crystal & space group & system & method & result \\
\hline
ZrPtSi₂ & R3̄m & - & HSEsol & stiffness matrix element C33 186.5 GPa; stiffness matrix element C44 78.70 GPa; Poisson's ratio (Hill) 0.325; polycrystalline longitudinal sound velocity 5.435 km s⁻¹; transverse wave speed cT in a polycrystalline solid 2.765 km s⁻¹; elastic Debye temperature θD 366.5 K \\
InTaO₄ (indium orthotantalate) & Cmmm & applied [010]–[100] shear of +1.5% & BLYP & calculated minimum direct band gap 2.172 eV \\